First-principles data

Formula & System & Theory & Sphere-integrated magnetic moment on the TiO fragment after 12.66 fs [Bohr magnetons] & Sphere-integrated magnetic moment on the TiO fragment after 23.31 fs [Bohr magnetons] & Sphere-integrated magnetic moment on the TiO fragment after 39 fs [Bohr magnetons] & Sphere-integrated magnetic moment on the TiO fragment after 58.65 fs [Bohr magnetons] & Sphere-integrated magnetic moment on the TiO fragment after 86.72 fs [Bohr magnetons] & Sphere-integrated magnetic moment on the TiO fragment after 123.21 fs [Bohr magnetons] \\
\hline
initially bare TiN(100), then modified (N replaced by 2 O: 1.4 per nm²) & recoil ejection of TiO from the surface, kick along the outward normal to the group TiO as a whole, which has 4 Ti-N and 1 Ti-O bonds to the surface and whose Ti lies 1.65 Å below the highest atom, 0.71 nm² cell at 0 K, one trajectory after a recoil of 7.51 eV & r2SCAN molecular dynamics & 0.00 & 0.59 & 0.82 & 1.01 & 1.09 & 1.13 \\